First-principles data

* Ga-O bond breaking by H3PO4(aq) in Ga2O3 modeled as a Ga(OH)F(H2O)-OGa(OH)2(H2O) cluster, 3 additional explicit H₂O, etchant at 1 mol L⁻¹, path starting with binding of the new group at the metal center: PBE0-D3(BJ)/SMD//B3LYP-D4 (remark: this method missed its lab check; the metal has fewer neighbors than in many solids, so may react far more easily than its film; the metal may hold too few waters; ωB97M-V's barriers on metals are below measured ones; forms with a further bridge, which can be much lower, were left out) Gibbs energy barrier at 25 °C (largest rise from the reactants or any minimum reached first) 48.6 kJ/mol, log10 of the Eyring rate per bond in s⁻¹ (25 °C, 1 mol/L of etchant) 4.3
* OH⁻ attack on a Si(GeH3)(OH)2-GeH3 cluster representing SiGe with Si–Ge bond rupture in aqueous medium, 1 extra explicit H2O, 1 M etchant, associative mechanism: ωB97M-V/C-PCM//B3LYP-D4 (remark: this method missed its lab check; with so few waters the barrier may be far off; ωB97M-V's barriers for Ge and SiGe are far above those from measured etch rates) Gibbs energy barrier at 25 °C (largest rise from the reactants or any minimum reached first) 50.7 kJ/mol, log10 of the Eyring rate per bond in s⁻¹ (25 °C, 1 mol/L of etchant) 3.9